Calculated properties

We ran PBE on Te₈S(100) surface [C2] (d_slab = 14.7 Å) and found that its ionisation energy is 4.53 eV.

When a 2D sheet of 1T-hafnium diselenide [P3̄m1] (1 layer thick) is calculated with HSE06@PBE, the ionisation energy is 5.91 eV.

We ran PBEsol on orthorhombic zinc silicon nitride(100) surface [Pna2₁] (d_slab = 7.9 Å) and found that its ionisation energy is 5.65 eV.

When Al₃Ga₂InAs₆(010) surface [Cm] (d_slab = 6.1 Å) is calculated with PBEsol, the ionisation energy is 5.27 eV.

We ran LDA on the (110) surface of HfTiSe4 [I41/amd] (12.5 Å film) and found that its ionisation energy is 6.06 eV.

When rocksalt lutetium nitride(110) surface (d_slab = 10.1 Å) is calculated with RPBE, the ionisation energy is 2.51 eV.

We ran PBE0@PBE on the (111) surface of Ca2OsH6 [Fm-3m] (4.1 Å film) and found that its ionisation energy is 5.00 eV.

We ran LDA on ZrSiC₂(101̄0) surface [P6₃mc] (d_slab = 11.4 Å) and found that its ionisation energy is 3.39 eV.

We ran LDA on SnPbS₂(110) surface [Pmc2₁] (d_slab = 14.8 Å) and found that its ionisation energy is 5.04 eV.

When the (10-10) surface of wurtzite InN [P63mc] (12.2 Å film) is calculated with PBE, the ionisation energy is 4.98 eV.

When the (001) surface of monoclinic HfO2 [P21/c] (7.9 Å film) is calculated with PBE, the ionisation energy is 7.16 eV.

When a (110) slab of indium disilicate (In₂Si₂O₇) [C2/m] (d_slab = 5.2 Å) is calculated with PBE+D3(BJ), the ionisation energy is 7.38 eV.